Simulation summary

## MgTl2SiTe2Se2 [C2]
hybrid DFT (HSE06) results
G_Hill: 10.01 GPa
VRH Young's modulus: 24.84 GPa
E_mix (ref. MgTl2SiTe4 and MgTl2SiSe4, both I-42m): 3.976 meV per atom
Poisson's ratio from the Hill-averaged bulk and shear moduli: 0.240
longitudinal sound velocity vl (polycrystalline): 2.217 km s⁻¹
transverse sound velocity vt of the polycrystalline aggregate: 1.296 km s⁻¹